Calculated properties

the gas-phase silylation TiBr4 + SiHCl3 → Ti(SiCl3)Br3 + HBr
functional: transition-state theory with Eckart tunneling on ωB97M-V//ωB97X-D3(BJ)
remark: not checked against measurements
decadic logarithm of the fraction of reactive collisions in the infinite-pressure limit at 100 °C: -32.8
decadic logarithm of the fraction of reactive collisions in the infinite-pressure limit at 200 °C: -26.8
decadic logarithm of the fraction of reactive collisions in the infinite-pressure limit at 300 °C: -22.9
decadic logarithm of the fraction of reactive collisions in the infinite-pressure limit at 400 °C: -20.1

gas-phase reaction WCl5 + cyclo[OSiH2OSiH2] → W(OSiH2OSiH2Cl)Cl4, second reactant: a molecular model of a siloxane ring of two Si; surface modeled: silica
functional: transition-state theory with Eckart tunneling on ωB97M-V//ωB97X-D3(BJ)
remark: not checked against measurements; overstated, as the saddle lies below the reactants; strong spin-orbit coupling is left out
decadic logarithm of the fraction of reactive collisions in the infinite-pressure limit at 100 °C: 0.0
decadic logarithm of the fraction of reactive collisions in the infinite-pressure limit at 200 °C: -0.1
decadic logarithm of the fraction of reactive collisions in the infinite-pressure limit at 300 °C: -0.4
decadic logarithm of the fraction of reactive collisions in the infinite-pressure limit at 400 °C: -0.9

bimolecular gas-phase exchange SiCl4 + AlI3 → SiCl3I + AlClI2
functional: transition-state theory with Eckart tunneling on ωB97M-V//ωB97X-D3(BJ)
remark: not checked against measurements
decadic logarithm of the fraction of reactive collisions in the infinite-pressure limit at 100 °C: -16.0
decadic logarithm of the fraction of reactive collisions in the infinite-pressure limit at 200 °C: -13.8
decadic logarithm of the fraction of reactive collisions in the infinite-pressure limit at 300 °C: -12.4
decadic logarithm of the fraction of reactive collisions in the infinite-pressure limit at 400 °C: -11.4

amorphous Al2O3 with 7.2 OH per nm², reaction Mo(C6H6)2 → Mo(C6H6)* + C6H6 at a full inhibitor layer of acetic acid (bound by AcOH + OH* → C2H3O2* + H2O; 5.4 per nm²), less one molecule per cell,, 1.11 nm² cell, gas at 10 Pa
functional: transition-state theory on optB88-vdW//r²SCAN+rVV10
remark: not checked against measurements; a lower path may exist; a structure isn't fully relaxed; an unconfirmed saddle; one patch of a glass that a learned potential made; the reference layer relaxed to a lower form; the slab has a lower form; with estimated vibrations
log10 of the fraction of impinging molecules that react at 250 °C: -19.2

clean (110) facet of Mo, reaction Mo(PhEt)2 → C16H19Mo* + H* (by C-H scission; Mo(PhEt)2 = bis(ethylbenzene)molybdenum) at a full inhibitor layer of pyridine (bound by pyridine → C5H4N* + ½ H2; 4.6 per nm²), 1.54 nm² cell, gas at 10 Pa
functional: transition-state theory on optB88-vdW//r²SCAN+rVV10
remark: not checked against measurements; a structure isn't fully relaxed; with estimated vibrations
log10 of the fraction of impinging molecules that react at 250 °C: -14.6

AlN(0001) surface terminated by NH2 on three quarters of the top Al and by NH3 on the remaining quarter, reaction Mo(C6H6)2 → Mo(C6H6)* + C6H6, 1.00 nm² cell, gas at 10 Pa
functional: transition-state theory on optB88-vdW//r²SCAN+rVV10
remark: r2SCAN+rVV10 missed its lab check on sticking probabilities; a lower path may exist; a structure isn't fully relaxed; an upper limit; from a constrained structure, not a true saddle; the polar slab has an unscreened field; with estimated vibrations
log10 of the fraction of impinging molecules that react at 250 °C: -15.9

amorphous Si2N2O (1.7 NH2/nm², 3.4 OH/nm², 3.4 NH/nm²), reaction N-H* + BCl3 → N-BCl2* + HCl, 1.18 nm² cell, gas at 10 Pa
functional: transition-state theory on HSE06-D3(BJ)//r²SCAN+rVV10
remark: r2SCAN+rVV10 missed its lab check on sticking probabilities; its edge-sharing tetrahedra may be unusually reactive; one patch of a glass that a learned potential made; the slab has a lower form; with estimated vibrations
log10 of the fraction of impinging molecules that react at 250 °C: 0.0

gas-phase reaction Si(OCH3)3(CH2CH2CH3) + Si(OH)(NH2)3 → Si(NH2)3(OSi(OCH3)2(CH2CH2CH3)) + CH3OH, second reactant: a molecular model of a silanol on nitride; surface modeled: silicon nitride
functional: transition-state theory with Eckart tunneling on ωB97M-V//ωB97X-D3(BJ)
remark: not checked against measurements
decadic logarithm of the fraction of reactive collisions in the infinite-pressure limit at 100 °C: -18.1
decadic logarithm of the fraction of reactive collisions in the infinite-pressure limit at 200 °C: -16.1
decadic logarithm of the fraction of reactive collisions in the infinite-pressure limit at 300 °C: -14.7
decadic logarithm of the fraction of reactive collisions in the infinite-pressure limit at 400 °C: -13.7

gas-phase protolysis Ru(EtCp)(dmpd) + HCOOH → Ru(EtCp)(HCOO) + Hdmpd, Hdmpd: 2,4-dimethyl-1,3-pentadiene, dmpd: 2,4-dimethylpentadienyl
functional: transition-state theory with Eckart tunneling on ωB97M-V//ωB97X-D3(BJ)
remark: this method missed its lab check on rates; part of the path wasn't followed, so the barrier may be higher
decadic logarithm of the fraction of reactive collisions in the infinite-pressure limit at 100 °C: -15.4
decadic logarithm of the fraction of reactive collisions in the infinite-pressure limit at 200 °C: -13.4
decadic logarithm of the fraction of reactive collisions in the infinite-pressure limit at 300 °C: -12.1
decadic logarithm of the fraction of reactive collisions in the infinite-pressure limit at 400 °C: -11.1

Cu2O(100) slab with 5.6 bridge-bonded OH per nm² (native Cu oxide model), reaction O-H* + Hf(NEtMe)4 → O-Hf(NEtMe)3* + HNEtMe (Hf(NEtMe)4 = tetrakis(ethylmethylamido)hafnium), 1.43 nm² cell, gas at 10 Pa
functional: transition-state theory on r²SCAN+rVV10
remark: this method missed its lab check on sticking probabilities; an upper limit; no saddle was found
log10 of the fraction of impinging molecules that react at 250 °C: 0.0

the gas-phase reaction Ru(tmm)(CO)2 + Si(OH)3(Si(OH)3) → Ru(Si(OH)3)2(tmm)(CO)2, second reactant: a molecular model of an oxygen vacancy, which is an Si-Si bond; surface modeled: silica; tmm: trimethylenemethane
functional: transition-state theory with Eckart tunneling on ωB97M-V//ωB97X-D3(BJ)
remark: not checked against measurements; overstated, as the saddle lies below the reactants
decadic logarithm of the fraction of reactive collisions in the infinite-pressure limit at 100 °C: -3.6
decadic logarithm of the fraction of reactive collisions in the infinite-pressure limit at 200 °C: -4.4
decadic logarithm of the fraction of reactive collisions in the infinite-pressure limit at 300 °C: -4.9
decadic logarithm of the fraction of reactive collisions in the infinite-pressure limit at 400 °C: -5.3

gas-phase reaction SiCl(CH3)3 + HOSiH2OSiH2OH → Si(CH3)3(OSiH2OSiH2OH) + HCl, second reactant: a molecular model of a pair of neighbouring silanols; surface modeled: silica
functional: transition-state theory with Eckart tunneling on ωB97M-V//ωB97X-D3(BJ)
remark: not checked against measurements; a proton relay through the neighboring OH wasn't searched, and can be far lower
decadic logarithm of the fraction of reactive collisions in the infinite-pressure limit at 100 °C: -18.8
decadic logarithm of the fraction of reactive collisions in the infinite-pressure limit at 200 °C: -16.4
decadic logarithm of the fraction of reactive collisions in the infinite-pressure limit at 300 °C: -14.8
decadic logarithm of the fraction of reactive collisions in the infinite-pressure limit at 400 °C: -13.6

clean (110) facet of W, reaction [O]* + Mo(CO)6 → [O]Mo(CO)5* + CO at a full inhibitor layer of CF3COOH (bound by CF3COOH → C2OF3* + O* + ½ H2; 3.4 per nm²), less one molecule per cell,, 1.48 nm² cell, gas at 10 Pa
functional: transition-state theory on optB88-vdW//r²SCAN+rVV10
remark: not checked against measurements; an upper limit; with estimated vibrations
log10 of the fraction of impinging molecules that react at 250 °C: -1.1

Ir(acac)(CO) + CH3OH → IrH(CH3O)(acac)(CO) (oxidative addition, gas phase), acac: acetylacetonate
functional: transition-state theory with Eckart tunneling on ωB97M-V//ωB97X-D3(BJ)
remark: this method missed its lab check on rates; overstated, as the saddle lies below the reactants; may be far slower at low pressure
decadic logarithm of the fraction of reactive collisions in the infinite-pressure limit at 100 °C: -0.1
decadic logarithm of the fraction of reactive collisions in the infinite-pressure limit at 200 °C: -0.7
decadic logarithm of the fraction of reactive collisions in the infinite-pressure limit at 300 °C: -1.5
decadic logarithm of the fraction of reactive collisions in the infinite-pressure limit at 400 °C: -2.0

a-SiO2 (4.1 OH/nm²), reaction O-H* + Mo(NMe2)4 → O-Mo(NMe2)3* + HNMe2 (Mo(NMe2)4 = tetrakis(dimethylamido)molybdenum), 1.45 nm² cell, gas at 10 Pa
functional: transition-state theory on rev-vdW-DF2//r²SCAN+rVV10
remark: this method missed its lab check on sticking probabilities; an upper limit; no saddle was found; one patch of a glass that a learned potential made; the slab has a lower form
log10 of the fraction of impinging molecules that react at 250 °C: 0.0

monoclinic ZrO2(-111), hydroxylated (4.5 bridging OH per nm²), reaction O-H* + Mo(NMe2)4 → O-Mo(NMe2)3* + HNMe2 (Mo(NMe2)4 = tetrakis(dimethylamido)molybdenum), 1.33 nm² cell, gas at 10 Pa
functional: transition-state theory on optB88-vdW//r²SCAN+rVV10
remark: r2SCAN+rVV10 missed its lab check on sticking probabilities; a lower path may exist; its electronic state is in doubt
log10 of the fraction of impinging molecules that react at 250 °C: -2.4

gas-phase reaction Hf(CH3O)(MeCp)2(CH3) + B(OH)(OSiH3)2 → Hf(OB(OSiH3)2)(CH3O)(MeCp)(CH3) + MeCpH, second reactant: a molecular model of boron's hydroxyl; surface modeled: silica; MeCpH: 1-methylcyclopentadiene
functional: transition-state theory with Eckart tunneling on ωB97M-V//ωB97X-D3(BJ)
remark: not checked against measurements; part of the path wasn't followed, so the barrier may be higher
decadic logarithm of the fraction of reactive collisions in the infinite-pressure limit at 100 °C: -15.9
decadic logarithm of the fraction of reactive collisions in the infinite-pressure limit at 200 °C: -14.2
decadic logarithm of the fraction of reactive collisions in the infinite-pressure limit at 300 °C: -13.0
decadic logarithm of the fraction of reactive collisions in the infinite-pressure limit at 400 °C: -12.2

the gas-phase oxidative addition Ru(CO)4 + H2O → RuH(OH)(CO)4
functional: transition-state theory with Eckart tunneling on ωB97M-V//ωB97X-D3(BJ)
remark: this method missed its lab check on rates; may be far slower at low pressure
decadic logarithm of the fraction of reactive collisions in the infinite-pressure limit at 100 °C: -14.2
decadic logarithm of the fraction of reactive collisions in the infinite-pressure limit at 200 °C: -12.2
decadic logarithm of the fraction of reactive collisions in the infinite-pressure limit at 300 °C: -10.8
decadic logarithm of the fraction of reactive collisions in the infinite-pressure limit at 400 °C: -9.8

gas-phase reaction Al(CH3CH(CH3)O)(CH3)2 + Si(OH)(NH2)3 → Al(CH3CH(CH3)O)(OSi(NH2)3)(CH3) + CH4, second reactant: a molecular model of a silanol on nitride; surface modeled: silicon nitride
functional: transition-state theory with Eckart tunneling on ωB97M-V//ωB97X-D3(BJ)
remark: not checked against measurements; overstated, as the saddle lies below the reactants
decadic logarithm of the fraction of reactive collisions in the infinite-pressure limit at 100 °C: -3.8
decadic logarithm of the fraction of reactive collisions in the infinite-pressure limit at 200 °C: -4.7
decadic logarithm of the fraction of reactive collisions in the infinite-pressure limit at 300 °C: -5.3
decadic logarithm of the fraction of reactive collisions in the infinite-pressure limit at 400 °C: -5.6

pristine (100) surface of TiN, reaction [C5H7O2]* + Ru(tmm)(CO)3 → [C5H7O2]Ru(tmm)(CO)2* + CO (Ru(tmm)(CO)3 = tricarbonyl(trimethylenemethane)ruthenium) at a full inhibitor layer of acetylacetone (enol) (bound by Hacac → C5H7O2* + ½ H2; 3.4 per nm²), less one molecule per cell,, 1.78 nm² cell, gas at 10 Pa
functional: transition-state theory on optB88-vdW//r²SCAN+rVV10
remark: not checked against measurements; a structure isn't fully relaxed; from a constrained structure, not a true saddle; with estimated vibrations
log10 of the fraction of impinging molecules that react at 250 °C: -24.8

the gas-phase silylation Al(CH3)2Cl + Si2H6 → Al(SiH3)(CH3)Cl + SiH3CH3
functional: transition-state theory with Eckart tunneling on ωB97M-V//ωB97X-D3(BJ)
remark: not checked against measurements
decadic logarithm of the fraction of reactive collisions in the infinite-pressure limit at 100 °C: -26.2
decadic logarithm of the fraction of reactive collisions in the infinite-pressure limit at 200 °C: -21.9
decadic logarithm of the fraction of reactive collisions in the infinite-pressure limit at 300 °C: -19.1
decadic logarithm of the fraction of reactive collisions in the infinite-pressure limit at 400 °C: -17.1

bare Si0.5Ge0.5(100), with buckled dimers (p(2×2)), reaction PCl3 → PCl2* + Cl*, 1.22 nm² cell, gas at 10 Pa
functional: transition-state theory on rev-vdW-DF2//r²SCAN+rVV10
remark: this method missed its lab check on sticking probabilities; an upper limit; no saddle was found; one random arrangement of the alloy
log10 of the fraction of impinging molecules that react at 250 °C: 0.0

insertion reaction SiF4 + SiH2 → SiH2FSiF3 in the gas phase
functional: transition-state theory with Eckart tunneling on ωB97M-V//ωB97X-D3(BJ)
remark: this method missed its lab check on rates; may be far slower at low pressure
decadic logarithm of the fraction of reactive collisions in the infinite-pressure limit at 100 °C: -5.7
decadic logarithm of the fraction of reactive collisions in the infinite-pressure limit at 200 °C: -5.2
decadic logarithm of the fraction of reactive collisions in the infinite-pressure limit at 300 °C: -4.9
decadic logarithm of the fraction of reactive collisions in the infinite-pressure limit at 400 °C: -4.7

bimolecular gas-phase exchange SiHCl3 + AlCl3 → SiCl4 + AlHCl2
functional: transition-state theory with Eckart tunneling on ωB97M-V//ωB97X-D3(BJ)
remark: not checked against measurements
decadic logarithm of the fraction of reactive collisions in the infinite-pressure limit at 100 °C: -17.5
decadic logarithm of the fraction of reactive collisions in the infinite-pressure limit at 200 °C: -15.0
decadic logarithm of the fraction of reactive collisions in the infinite-pressure limit at 300 °C: -13.4
decadic logarithm of the fraction of reactive collisions in the infinite-pressure limit at 400 °C: -12.2